ordered Sr0.2Ca0.8O(10-110) surface in R-3m, on: cation | DFT-r2SCAN (remark: with the NH3 split) | adsorption energy of NH3 on a metal or metalloid ion -0.56 eV